First-principles data

Q: What does r²SCAN+rVV10 give for Bi2 Cl2 Se1 Te1 (space group P3m1, #156)?
A: The theoretical energy band gap is 1.27 eV.

Task: estimate the hybrid DFT (HSE06) result for C$_{15}$H$_{15}$Cl$_2$N$_3$O$_4$ (space group P$\bar{1}$, #2).
Answer: theoretical energy band gap 4.45 eV

Task: estimate the DFT (r2SCAN) result for Ba2 Cu5 F14 (space group C2/c, #15).
Answer: theoretical energy band gap 1.19 eV

Q: What does DFT (r2SCAN) give for F6 K1 Rb1 Te1 (space group P3, #143)?
A: The theoretical energy band gap is 5.32 eV.

Task: estimate the hybrid DFT (HSE06) result for K2UNp2S6 (space group C2/m).
Answer: theoretical energy band gap 2.05 eV

Task: estimate the hybrid DFT (HSE06) result for Bi1 Pu1 Rb2 Se4 (space group P2/m, #10).
Answer: theoretical energy band gap 1.93 eV

Task: estimate the hybrid DFT (HSE06) result for Ba1 Cu1 Sb1 Se3 (space group Pbam, #55).
Answer: theoretical energy band gap 1.60 eV

Task: estimate the hybrid DFT (HSE06) result for Li3 Se6 Tb1 Y2 (space group C2/m, #12) (remark: 4f levels left out).
Answer: theoretical energy band gap 2.37 eV

Task: estimate the hybrid DFT (HSE06) result for Se3 Tl1 Y1 Zn1 (space group Cmcm, #63).
Answer: theoretical energy band gap 2.72 eV

Task: estimate the DFT (r2SCAN) result for Fe1 Mn1 S3 (space group P2$_1$/m, #11).
Answer: theoretical energy band gap 0.10 eV

Task: estimate the hybrid DFT (HSE06) result for Cs1 F6 H1 Ir1 (space group P1, #1).
Answer: theoretical energy band gap 2.25 eV

Q: What does hybrid DFT (HSE06) give for Mn1 S2 Se2 V2 (space group C2/m, #12)?
A: The theoretical energy band gap is 1.10 eV.

Q: What does r²SCAN+rVV10 give for Au4 Sb2 Te3 (space group C2/m, #12)?
A: The theoretical energy band gap is 0.00 eV.

Q: What does DFT (r2SCAN) give for LaSc2Au4Al (space group R-3m)?
A: The theoretical energy band gap is 0.00 eV.

Q: What does DFT (r2SCAN) give for Au6 Fe1 Pd5 (space group Immm, #71)?
A: The theoretical energy band gap is 0.00 eV.

Q: What does r²SCAN+rVV10 give for C$_{15}$H$_{17}$ClN$_2$O (space group P$\bar{1}$, #2)?
A: The theoretical energy band gap is 1.72 eV.